DFT results

Formula & Case & Functional & Remark & Result \\
\hline
amorphous ternary oxide containing gallium and zinc in a mole ratio of 1 to 1 & O atom (bonded to 2 Ga and 2 Zn; 3.86 Å from the defect) at interstitial H (charge +1; as a hydroxyl; nearest metals Ga at 2.3 Å, Ga at 2.3 Å, Zn at 2.4 Å, Ga at 2.7 Å and Zn at 3.0 Å) & LAK on r2SCAN geometries & such values missed their lab check; a learned potential made the glass; includes a lasting rearrangement of the glass & ¹⁷O C_Q 3.59 MHz \\
a-InGaZnO (In:Ga:Zn = 2:1:2) & O atom (bonded to 2 In, 1 Ga and 1 Zn; 2.69 Å from the defect) at interstitial H (charge -1; as a hydroxyl; nearest metals In at 2.7 Å, Zn at 2.7 Å, Zn at 2.7 Å, Ga at 2.9 Å and Zn at 3.0 Å) & DFT-r2SCAN & such values missed their lab check; a learned potential made the glass; metals trap two of the electrons, and in HSE06 such forms are almost never as stable as charge +1; includes a lasting rearrangement of the glass & ¹⁷O C_Q 2.43 MHz; η$_{Q}$ 0.23 \\
amorphous-phase In$_{2}$O$_{3}$ & O atom (bonded to 4 In; 2.66 Å from the defect) at an O vacancy holding two H (charge +2; as one H on metal and a hydroxyl; the missing O was bonded to 4 In; nearest metals In at 2.1 Å, In at 2.1 Å, In at 2.4 Å, In at 2.6 Å and In at 3.5 Å) & DFT-r2SCAN & such values missed their lab check; a learned potential made the glass & ¹⁷O C_Q -1.71 MHz; η$_{Q}$ 0.58 \\
amorphous In-Ga-Zn oxide (In:Ga:Zn = 1:4:1) & O atom (bonded to 1 In, 2 Ga and 1 Zn; 3.61 Å from the defect) at an O vacancy (charge 0; the missing O was bonded to 2 Ga and 1 Zn; nearest metals Ga at 1.5 Å, Ga at 1.6 Å, Zn at 2.7 Å, Ga at 3.0 Å and Ga at 3.5 Å) & LAK on r2SCAN geometries & such values missed their lab check; a learned potential made the glass & ¹⁷O C_Q 4.50 MHz \\
a-InGaZnO (In:Ga:Zn = 2:1:3) & O atom (neighbours Zn at 1.94 Å (which has 4 O), Zn at 1.97 Å (4 O), In at 2.08 Å (5 O), Zn at 2.47 Å (5 O); 3.86 Å from the defect) at an O vacancy (charge +2; the missing O was bonded to 1 In and 3 Zn; nearest metals Zn at 1.9 Å, Zn at 2.1 Å, In at 2.5 Å, Zn at 2.6 Å and Zn at 3.1 Å) & LAK on r2SCAN geometries & such values missed their lab check; a learned potential made the glass & ¹⁷O C_Q 4.14 MHz; η$_{Q}$ 0.70 \\
amorphous ternary oxide containing indium and zinc in a mole ratio of 5 to 1 & O atom (bonded to 3 In; 2.67 Å from the defect) at interstitial H (charge -1; as H on metal; nearest metals In at 1.7 Å, In at 1.8 Å, In at 2.7 Å, Zn at 3.4 Å and Zn at 3.6 Å) & DFT-r2SCAN & such values missed their lab check; a learned potential made the glass; usually not the lowest form at this charge & ¹⁷O C_Q 5.50 MHz; η$_{Q}$ 0.49 \\
a-InGaZnO (In:Ga:Zn = 3:2:1) & O atom (bonded to 2 In and 2 Zn; 3.93 Å from the defect) at an O vacancy holding two H (charge 0; as two H on metals; the missing O was bonded to 2 In, 1 Ga and 1 Zn; nearest metals Zn at 1.7 Å, Ga at 2.0 Å, In at 2.8 Å, In at 2.8 Å and In at 3.2 Å) & HSE06 on r2SCAN geometries & such values missed their lab check; a learned potential made the glass; includes a lasting rearrangement of the glass & ¹⁷O C_Q -3.24 MHz \\
a-InGaZnO (In:Ga:Zn = 1:1:2) & O atom (bonded to 2 Ga and 1 Zn; 3.54 Å from the defect) at an O vacancy (charge +2; the missing O was bonded to 1 Ga and 3 Zn; nearest metals Zn at 2.1 Å, Zn at 2.3 Å, Ga at 2.9 Å, Zn at 2.9 Å and Zn at 3.4 Å) & HSE06 on r2SCAN geometries & such values missed their lab check; a learned potential made the glass & ¹⁷O C_Q 4.76 MHz \\
amorphous ternary oxide containing gallium and zinc in a mole ratio of 1 to 2 & O atom (bonded to 1 Ga and 2 Zn; 2.96 Å from the defect) at interstitial H (charge -1; as H on metal; nearest metals Zn at 1.6 Å, Zn at 1.7 Å, Zn at 2.3 Å, Zn at 2.5 Å and Ga at 2.9 Å) & DFT-r2SCAN & such values missed their lab check; a learned potential made the glass; usually not the lowest form at this charge & ¹⁷O C_Q 3.56 MHz; η$_{Q}$ 0.83 \\
amorphous ternary oxide containing indium and zinc in a mole ratio of 1 to 5 & O atom (bonded to 1 In and 3 Zn at 1.91 to 2.18 Å), quenched structure 4, no defects & HSE06 on r2SCAN geometries & such values missed their lab check; a learned potential made the glass & ¹⁷O C_Q 2.16 MHz \\
amorphous ternary oxide containing indium and gallium in a mole ratio of 1 to 2 & O atom (bonded to 2 In and 1 Ga; 2.51 Å from the defect) at an O vacancy holding two H (charge +2; as one H on metal and a hydroxyl; the missing O was bonded to 1 In and 2 Ga; nearest metals Ga at 1.9 Å, In at 2.2 Å, Ga at 2.5 Å, Ga at 2.8 Å and Ga at 3.6 Å) & HSE06 on r2SCAN geometries & such values missed their lab check; a learned potential made the glass & ¹⁷O C_Q -3.80 MHz \\
amorphous In-Ga oxide (In:Ga = 2:1) & O atom (bonded to 2 In and 1 Ga at 1.88 to 2.24 Å), defect-free, quenched sample 6 & DFT-r2SCAN & such values missed their lab check; a learned potential made the glass & ¹⁷O C_Q 4.42 MHz; η$_{Q}$ 0.81 \\
a-InGaZnO (In:Ga:Zn = 5:1:3) & O atom (neighbours Zn at 1.96 Å (which has 3 O), Zn at 2.05 Å (5 O), In at 2.13 Å (6 O), In at 2.28 Å (5 O); 2.53 Å from the defect) at an O vacancy with one H 3.0 Å away (charge -1; as H on metal; the missing O was bonded to 1 Ga and 2 Zn; the metals nearest to the vacant site are Ga at 1.6 Å, Zn at 1.7 Å, Zn at 2.0 Å, Zn at 3.0 Å and Zn at 3.2 Å) & DFT-r2SCAN & such values missed their lab check; a learned potential made the glass; it may ionize in a larger cell; metals trap two of the electrons, and in HSE06 such forms are almost never as stable as charge +1 & ¹⁷O C_Q 1.87 MHz; η$_{Q}$ 0.65 \\
low-density a-InGaZnO$_{4}$ (ρ = 4.75 g/cm³) & O atom (bonded to 2 In and 2 Zn; to 2 In and 1 Zn without the defect; 3.04 Å from the defect) at two interstitial H from a split H2 (charge 0; as one H on metal and a hydroxyl; the metals nearest to either H are Zn at 1.6 Å, Ga at 2.5 Å, Zn at 2.5 Å, Ga at 3.2 Å and In at 3.7 Å) & DFT-r2SCAN & such values missed their lab check; a learned potential made the glass; the sign means little, as η is near 1 & ¹⁷O C_Q -2.34 MHz; η$_{Q}$ 0.94 \\
amorphous ternary oxide containing indium and zinc in a mole ratio of 2 to 1 & O atom (bonded to 3 In and 1 Zn; 3.27 Å from the defect) at an O vacancy holding one H (charge -1; as H on metal; the missing O was bonded to 4 In; nearest metals In at 2.0 Å, In at 2.2 Å, In at 2.3 Å, In at 2.6 Å and Zn at 3.5 Å) & HSE06 on r2SCAN geometries & such values missed their lab check; a learned potential made the glass; it may ionize in a larger cell; metals trap two of the electrons, and in HSE06 such forms are almost never as stable as charge +1; the sign means little, as η is near 1 & ¹⁷O C_Q -1.76 MHz \\
amorphous ternary oxide containing indium and gallium in a mole ratio of 1 to 5 & O atom (bonded to 3 Ga; 3.08 Å from the defect) at an O vacancy (charge +2; the missing O was bonded to 4 Ga; nearest metals Ga at 2.2 Å, Ga at 2.3 Å, Ga at 3.1 Å, Ga at 3.1 Å and Ga at 3.1 Å) & HSE06 on r2SCAN geometries & such values missed their lab check; a learned potential made the glass; includes a lasting rearrangement of the glass & ¹⁷O C_Q 5.67 MHz \\
a-InGaZnO (In:Ga:Zn = 1:1:4) & O atom (bonded to 2 Ga and 1 Zn; 3.43 Å from the defect) at an O vacancy with one H 4.2 Å away (charge -1; as H on metal; the missing O was bonded to 4 Zn; the metals nearest to the vacant site are Zn at 1.5 Å, Zn at 1.7 Å, In at 2.1 Å, Zn at 2.7 Å and Zn at 3.3 Å) & DFT-r2SCAN & such values missed their lab check; a learned potential made the glass; it may ionize in a larger cell; metals trap two of the electrons, and in HSE06 such forms are almost never as stable as charge +1 & ¹⁷O C_Q 4.94 MHz; η$_{Q}$ 0.59 \\
amorphous Ga-Zn oxide (Ga:Zn = 1:5) & O atom (of a hydroxyl; neighbours Ga at 1.93 Å (which has 4 O), Zn at 2.07 Å (4 O), Zn at 2.31 Å (5 O); H at 0.969 Å; 0.97 Å from the defect) at interstitial H (charge +1; as a hydroxyl; nearest metals Ga at 2.5 Å, Zn at 2.6 Å, Zn at 2.9 Å, Zn at 2.9 Å and Zn at 3.0 Å) & DFT-r2SCAN & such values missed their lab check; a learned potential made the glass & ¹⁷O C_Q -6.78 MHz; η$_{Q}$ 0.49 \\
amorphous ternary oxide containing indium and zinc in a mole ratio of 1 to 2 & O atom (bonded to 1 In and 3 Zn; 2.69 Å from the defect) at interstitial H (charge -1; as a hydroxyl; nearest metals Zn at 2.4 Å, Zn at 2.4 Å, Zn at 2.4 Å, Zn at 2.4 Å and In at 2.5 Å) & DFT-r2SCAN & such values missed their lab check; a learned potential made the glass; it may ionize in a larger cell; metals trap two of the electrons, and in HSE06 such forms are almost never as stable as charge +1; the sign means little, as η is near 1 & ¹⁷O C_Q -2.57 MHz; η$_{Q}$ 0.90 \\
a-InGaZnO (In:Ga:Zn = 3:1:1) & O atom (bonded to 3 In and 1 Zn at 2.04 to 2.16 Å), quenched structure 7, no defects & DFT-r2SCAN & such values missed their lab check; a learned potential made the glass & ¹⁷O C_Q 2.76 MHz; η$_{Q}$ 0.42 \\
amorphous Ga-Zn oxide (Ga:Zn = 2:1) & O atom (bonded to 2 Ga and 1 Zn at 1.81 to 2.01 Å), defect-free, quenched sample 5 & DFT-r2SCAN & such values missed their lab check; a learned potential made the glass & ¹⁷O C_Q 5.39 MHz; η$_{Q}$ 0.58 \\
a-InGaZnO (In:Ga:Zn = 2:1:1) & O atom (bonded to 1 In and 2 Ga at 1.83 to 2.16 Å), quenched structure 8, no defects & DFT-r2SCAN & such values missed their lab check; a learned potential made the glass & ¹⁷O C_Q 4.48 MHz; η$_{Q}$ 0.40 \\
amorphous Ga-Zn oxide (Ga:Zn = 5:1) & O atom (bonded to 3 Ga at 1.80 to 1.95 Å), defect-free, quenched sample 7 & DFT-r2SCAN & such values missed their lab check; a learned potential made the glass & ¹⁷O C_Q 5.23 MHz; η$_{Q}$ 0.17 \\
a-InGaZnO (In:Ga:Zn = 2:3:1) & O atom (bonded to 2 In, 1 Ga and 1 Zn at 1.90 to 2.40 Å), quenched structure 8, no defects & HSE06 on r2SCAN geometries & such values missed their lab check; a learned potential made the glass & ¹⁷O C_Q 3.98 MHz \\